DFT results

FeB-type hafnium monosilicide was studied in r²SCAN, where its r²SCAN fraction of the positive part of CTE(300 K) compensated by modes with γi < 0 equals 0.00 % and its fully quasi-harmonic mean linear thermal expansivity at T = 300 K computed with r2SCAN equals 7.7 ppm/K.